First-principles data

WMo2S6, free-standing 2D crystal, under an in-plane biaxial strain of +1.5% by r2SCAN -> electron effective mass m* 0.35 m_0
C4H4TlI3N2 in P-1 by rVV10 (remark: doubtful) -> electron effective mass m* 1.50 m_0
CF5NS2 in P-1, -1% biaxial strain parallel to (100) by rev-vdW-DF2 -> electron effective mass m* 2.79 m_0
Cs2BaTe2 in Ibam by HSE06 -> electron effective mass m* 0.33 m_0
CsSe3 in P-1, +2.4% uniaxial strain along [001], other dimensions held by r2SCAN -> electron effective mass m* 1.18 m_0
C6H16O14 in P-1, at a pressure of 2 GPa by r2SCAN -> electron effective mass m* 0.68 m_0
Ba2ScNbO6 in Amm2, -1.5% biaxial strain parallel to (010) by PBEsol -> electron effective mass m* 0.91 m_0
KRhSe2 in R-3m, +2% strain applied along the [0001] axis by PBEsol -> electron effective mass m* 0.28 m_0
Ba3Sc2Cu2O5S2 in I4/mmm, +0.5% biaxial strain parallel to (110) by PBEsol -> electron effective mass m* 0.46 m_0
LiAl2NbO6 in R3 by HSE06 -> electron effective mass m* 2.43 m_0
PtSeO4 in Cmcm by r²SCAN+rVV10 -> electron effective mass m* 0.50 m_0
B6As5Sb in Pm, -3% biaxial strain parallel to (100), zero out-of-plane strain by HSE06 -> electron effective mass m* 0.29 m_0
Cd4HgZnSe6 in P3m1 by PBEsol (remark: doubtful: the gap is so narrow that the bands may be inverted) -> electron effective mass m* 0.04 m_0
ScAg3As2O8 in C2/m, +0.8% biaxial strain parallel to (100) by HSE06 -> electron effective mass m* 0.39 m_0
Na2Ga2SeTe3 in Fmm2, -2.4% biaxial strain parallel to (010) by LDA (remark: doubtful: the gap is so narrow that the bands may be inverted) -> electron effective mass m* 0.20 m_0
C3H20N4Se10 in Fmm2 by LDA -> electron effective mass m* 1.06 m_0
HfAl2F8 in C2/m, -1% biaxial strain parallel to (010) by HSE06 (remark: doubtful) -> electron effective mass m* 4.20 m_0
C6H8N2O2Se in P21/c, on the lattice of C6H8N2O2S by HISS (remark: doubtful: the k-points may have missed a band edge, or a crossing of bands) -> electron effective mass m* 1.83 m_0
Cs2KInCl4 in Cm by PBEsol -> electron effective mass m* 0.94 m_0
Ag3LaGa2O6 in C2/m by PBEsol -> electron effective mass m* 0.40 m_0
tetragonal zinc phosphide, uniaxially strained by +2.4% along [001], zero transverse strain by PBEsol (remark: doubtful: the gap is so narrow that the bands may be inverted) -> electron effective mass m* 0.15 m_0
MgZnSe2 in R3m, +2.4% biaxial strain in the (10-10) plane by LDA -> electron effective mass m* 0.12 m_0
La5AgS8 in I-4, +1.6% biaxial strain parallel to (100), zero out-of-plane strain by HSE06 -> electron effective mass m* 0.77 m_0
BaS6 in C2/c by SOGGA -> electron effective mass m* 1.01 m_0